First-principles data

When Sn2Cd3S3Se2 (Imm2) is calculated with TM (remark: doubtful: it includes the strain energy of another functional's geometry), the E_form is -0.34 eV/atom. When Al1 Os3 (Fm-3m) is calculated with r2SCAN, the density of states within about 0.2 eV of the Fermi energy is 0.978 states/eV per atom and the Fermi-surface average of vF is 2.726 10⁵ m/s. We ran PBEsol on Co1 Cu1 Ni1 Zr1 (Pmmm) and found that its ρ_calc is 8.818 g/cc, its mean nearest-neighbor separation is 2.557 Å, its unit-cell edge length a is 3.476 Å, its unit-cell edge length b is 3.751 Å, its lattice constant c is 3.935 Å and its average distance from the Zr site to its 12 nearest neighbors is 2.633 Å. When MnIr4CuAl2 (P4/mmm) is calculated with PET-OMat-S (machine-learned potential), the bulk modulus B0 is 225 GPa.